Simulation summary

formula & symmetry & theory & remark & highest Γ-point phonon frequency [cm⁻¹] \\
\hline
La$_{3}$Sn & Pm$\bar{3}$m & PET-OMAD-S (machine-learned potential) & without LO-TO splitting & 108 \\
ordered Hf$_{0.5}$Zr$_{0.5}$B & Pmc2$_{1}$ & PET-MAD-S 1.6 (machine-learned potential) & without LO-TO splitting & 668 \\